CaScMg₆ (P6̄m2) by DFT-r2SCAN → energy of formation 0.0 eV per atom
CeNbN₃ (P2₁/m) by DFT-r2SCAN → electron density of states mass 11 m_e, effective density of conduction states at 300 K 8.6e+20 per cm³, distance to the next conduction band 0.00 eV, hole mass 1.2 m_e, hole density of states mass 2.3 m_e, effective density of valence states at 300 K 8.9e+19 per cm³